Simulation summary

According to r2SCAN meta-GGA, LaPbSbO6 in #149 has a calculated band gap of 2.73 eV. At the DFT (PBEsol) level, RuRh2In3 in #123 shows a calculated band gap of 0.00 eV.